Computed values

## hexafluoroacetylacetone (enol) adsorbed on hydroxylated monoclinic HfO2(001), with 7.6 bridging OH per nm², associative (non-dissociative) adsorption at 0.95 nm⁻²
ωB97M-V//r2SCAN+rVV10 results
remark: not checked against measurements; at best metastable, as a reacted form is lower in r2SCAN+rVV10
adsorption energy (negative if bound): -1.41 eV

## α-cristobalite SiO2(101) surface with 4.9 single silanol groups per nm², band of the rock of CH3 bonded to N (the highest in wavenumber of 3 such; 3 modes per cell) at the reacting site before the step O-Mo(NMe2)3* → O-MoH(NMe2)2* + MeN=CH2 (earlier: Mo(NMe2)4 binds at O-H and loses NMe2 as HNMe2), cell covering 1.6 square nanometres
DFT-PBEsol results
remark: not checked against measurements
infrared intensity (per cell, field normal to the surface): 5.1 km/mol

## initially bare 4H-SiC(11-20) after adsorption of 1.9 F per nm², reaction 1/2 F2(g) → F(surface), simulation cell with a 1.07 nm² cross-section parallel to the surface
HSE06//r2SCAN+rVV10 results
remark: r2SCAN+rVV10 missed its lab check on metals
mean reaction energy (from zero up to this coverage): -4.53 eV

## antipolar orthorhombic Pbca Hf0.5Zr0.5O2 with a lithium cation fraction of 6.25% and a compensating oxygen-vacancy concentration of 4.69% of O sites, fully relaxed, single Hf15Zr15Li2O61 SQS
r2SCAN+rVV10 results
mean Bader charge of Li: 0.91 e
mean Bader charge of Hf: 2.72 e
mean Bader charge of Zr: 2.68 e
mean Bader charge of O: -1.36 e